Simulation summary

An O atom (bonded to 2 Ga and 2 Zn; 2.80 Å from the defect) at interstitial H (charge +1; as a hydroxyl; nearest metals Zn at 2.3 Å, In at 2.3 Å, Zn at 2.4 Å, Ga at 2.7 Å and Zn at 3.0 Å) in amorphous mixed oxide of indium, gallium and zinc in the atomic proportions 2:1:3 was studied in r²SCAN (remark: not checked against measurements; a learned potential made the glass; without the cell's charged background, about 0.2 eV higher per unit of positive charge; with the core hole its sign may differ), where its initial-state O 1s binding-energy shift (relative to its element's mean in the defect-free film) equals 0.82 eV and its initial-state O 1s binding-energy shift (relative to the same atom without the defect) equals 0.25 eV.

Diffusion of Al-site Mo via Al vacancies in aluminum (Al) (path: the lowest for long-range travel) was studied in RPBE, where its migration barrier equals 2.24 eV.

An N atom (bonded to 2 C and Hf; one of 2 alike) of intact adsorbed Hf(NMe2)4 on clean m-ZrO2(-111) (coverage 0.75 × 10¹⁴ cm⁻²) was studied in PBEsol ΔSCF on r2SCAN+rVV10 geometries (remark: not checked against measurements), where its core-level N 1s binding-energy shift (relative to N bonded to 2 C and Hf in gaseous Hf(NMe2)4) equals -0.67 eV.

Within r2SCAN-D4//ωB97X-D3(BJ), the gas-phase dissociative ionization e⁻ + Si(OMe)2 → Si(OMe) + OCH3⁺ (rearranged) + 2 e⁻ (remark: not checked against measurements) is found to have a thermochemical threshold energy at 0 K of 11.96 eV.

B at the Sb position in gallium antimonide (GaSb) was studied in HSE06 + a hydrogenic model with r2SCAN's band mass (remark: an unsure finite-size correction; spin-orbit coupling matters here, and is left out), where its transition level above valence band (0/-1) equals 0.02 eV, its transition level below conduction band (0/-1) equals 0.86 eV, its transition level above valence band (-1/-2) equals 0.06 eV and its transition level below conduction band (-1/-2) equals 0.81 eV.

polar dissociation of As2H4(g) to AsH2⁺ + AsH2⁻ by electron collision (parent molecule: diarsane) was studied in B2GP-PLYP-D3(BJ)//ωB97X-D3(BJ) (remark: not checked against measurements), where its thermochemical threshold energy at 0 K equals 10.24 eV.

Within r2SCAN + a Boltzmann size-effect model, SrCu2Si2 (I4/mmm) ((101) top surface, current in that plane and perpendicular to [010], single crystal with fully diffuse surfaces) (remark: not checked against measurements; its bulk resistivity comes from a calculation that missed its lab check) is found to have a square-wire resistivity at 295 K (5 nm wide) of 27.3 μΩ cm, a square-wire resistivity at 295 K (10 nm wide) of 17.7 μΩ cm and a square-wire resistivity at 295 K (20 nm wide) of 12.8 μΩ cm.

Na-doped rocksalt Zn0.67Mg0.33O with 4.17% cation substitution and charge-compensating vacancies on 2.08% of the oxygen sites (0 GPa, Zn30Mg16Na2O47 quasirandom supercell, single configuration) was studied in GGA-PBEsol (remark: not checked against measurements), where its lattice constant a equals 4.258 Å.

a stack of MoS2, MoS2 and WS2 (bottom to top) in AbA BcB CaC stacking (stacking written from the bottom layer up, anion sites capitalized, lattice mismatch fully accommodated by strain) was studied in DFT-LDA (remark: not checked against measurements; the LDA lacks long-range dispersion), where its interlayer binding energy (per interface) equals 12.54 meV/Å².

Within CCSD(T)//ωB97X-D3(BJ), electron-impact ion-pair formation from gas-phase TiF3 giving TiF2⁺ and F⁻ (remark: not checked against measurements) is found to have a thermochemical threshold energy at 0 K of 11.01 eV.

The reaction C2H5S* → C2H5* + S* at a full inhibitor layer of ethanethiol (bound by EtSH → C2H5S* + ½ H2; 6.1 per nm²) on clean (111) surface of copper (surface cell area 1.48 nm²) was studied in r2SCAN+rVV10 (remark: a surface atom is also pulled from its site), where its S-C distance at the transition state (a bond that the reaction breaks) equals 2.30 Å and its lower bound on the transition state's imaginary frequency equals 279 cm-1.

The reaction Cl* + Ge2H6 → H* + GeH2(GeH3)Cl on 2×1 reconstruction of the Si0.5Ge0.5 (100) surface terminated with one chlorine per dimerized atom (10 Pa gas pressure, 1.22 nm² cell) was studied in transition-state theory on rev-vdW-DF2//r2SCAN+rVV10 (remark: this method missed its lab check on sticking probabilities; a lower path may exist; a lower, reacted state exists; one random arrangement of the alloy), where its Arrhenius activation energy of the reaction from the adsorbed state (250 °C) equals 1.24 eV, its log10 of the rate constant of the reaction from the adsorbed state in s⁻¹ (250 °C) equals -0.4, its log10 of the reverse rate constant in s⁻¹ (250 °C) equals 3.9 and its log10 of the reaction probability per collision (250 °C) equals -14.6.

Within transition-state theory on RPBE//r2SCAN+rVV10, the reaction SiH2Cl2(g) → SiHCl2* + H* (dissociative adsorption) at the two atoms of one dimer (bare Si and bare Si) on clean Si(001)-2×1, with one P atom in the nearest like top site that isn't bonded to the site (2.36 nm² cell) (remark: r2SCAN+rVV10 missed its lab check on barriers) is found to have a log10 of the rate of crossing the barrier in s⁻¹ (from the gas at 1 Torr, per free site, 400 °C) of -2.2, a log10 of the rate of crossing the barrier in s⁻¹ (from the gas at 1 Torr, per free site, 600 °C) of -1.3, a log10 of the rate of crossing the barrier in s⁻¹ (from the gas at 1 Torr, per free site, 800 °C) of -0.8 and a log10 of the rate of crossing the barrier in s⁻¹ (from the gas at 1 Torr, per free site, 1000 °C) of -0.4.

An ordered alloy formed by replacing 1 out of every 8 N atoms with Si in aluminum nitride (AlN) (P63mc) (B4 parent lattice, cell formula Al8N7Si, cell symmetry P3m1, total charge 0) was studied in GGA-PBEsol, where its mean lattice constant a (of the host's cell) equals 3.207 Å and its mean lattice constant c (of the host's cell) equals 5.217 Å.

Within B3LYP-D4/C-PCM with no outer waters, [In(NH2OH)(H2O)5]3+ in water (octahedral, singlet, ligand bound by 1 O on N, protonated at amine N; ligand, in any protonation state: hydroxylamine) is found to have a highest harmonic wavenumber of 3793 cm-1.

B at the O position in magnesium oxide (MgO) was studied in HSE (remark: an unsure finite-size correction; the host's gap may be too narrow), where its transition level above valence band (+5/+4) equals 1.21 eV and its transition level below conduction band (+5/+4) equals 5.33 eV.

The band of the rock of NH2 bonded to Si (2 modes per cell) at the reacting site before the step N-H* + SiMe3Cl → N-SiMe3* + HCl on β-Si3N4(0001) with 6.0 NH2 and 6.0 NH per nm² (1.5 nm² cell) was studied in GGA-PBEsol (remark: not checked against measurements; rough, from few k-points), where its infrared intensity (per cell, summed over both in-plane directions) equals 190 km/mol.

the AlH(CH2)(CH3)···NH3 product complex formed by gas-phase abstraction from AlH(CH3)2 by NH2 (doublet spin state) was studied in ωB97M-V//ωB97X-D3(BJ) (remark: not checked against measurements), where its enthalpy at 298 K relative to the separated reactants equals -133.2 kJ/mol.

The F-Si pair (F_i–Si_Ga) in gallium nitride (GaN) (charge 0, atom: Si with 1 F at 1.79 Å and 4 N at 1.83 to 1.85 Å, part of the defect) was studied in r2SCAN ΔSCF (remark: such values missed their lab check; the frozen core may make Si's shifts 10 to 20% too large), where its core-level Si 2p binding-energy shift (relative to Si on Ga's site at charge +1) equals -0.16 eV, its initial-state part of the Si 2p shift (relative to Si on Ga's site at charge +1) equals -0.12 eV and its final-state (screening) part of the Si 2p shift (relative to Si on Ga's site at charge +1) equals -0.04 eV.

Within r2SCAN on r2SCAN+rVV10 geometries, a C atom (in C8H10O2Ru; bonded to 3 C and Ru; one of 2 alike) of the adsorbed product of the step Ru(dmbd)(CO)3 → Ru(dmbd)(CO)2* + CO* (dmbd = 2,3-dimethylbutadiene) on bare Pt(111) (coverage 0.94 per nm²) (remark: the program warned about the relaxation's electronic state; the product may have lower forms; a charge-transfer final state, so the main line may lie higher) is found to have a Bader charge of C (with the core hole, counting its charge) of -1.21 e and an adsorbate's gain of Bader electrons with the core hole (which overstates the charge transfer) of 0.83.

An O atom (bonded to 1 In and 3 Zn at 1.99 to 2.37 Å) in amorphous mixed oxide of indium, gallium and zinc in the atomic proportions 1:1:4 (defect-free, melt-quenched sample 4) was studied in HSE06 on r2SCAN geometries (remark: such values missed their lab check; a learned potential made the glass), where its quadrupole coupling C_Q of ¹⁷O equals -2.95 MHz.

the reaction CH3N* → CH3* + N* on Si-terminated TaSi2(10-12) was studied in rev-vdW-DF2 (remark: this method missed its lab check; the surface itself rearranges), where its activation barrier from the adsorbed reactant equals 1.82 eV.

Within B3LYP-D4/C-PCM, the first intermediate in the aqueous cleavage of the Si-O bond of Si(OH)-O at a bridgehead of the cage Si(OSiH2O)3SiH (a cluster model of SiO2) by acid hydrolysis with H3O⁺ (3 further explicit waters, etchant at 1 mol/L, associative path; at this point: adduct) is found to have a Si-O distance (bond to the leaving group) of 1.654 Å.

an adlayer of atomic Ni on Ni-terminated δ-Ni2Si(100) (axes b < a < c) (supercell area of 1.05 nm²) was studied in optB88-vdW//rev-vdW-DF2 (remark: not checked against measurements; the surface itself rearranges; lies above a mixture of thinner and denser layers in rev-vdW-DF2), where its mean formation energy per adsorbate (19.1 per nm², against Ni(s)) equals 0.22 eV.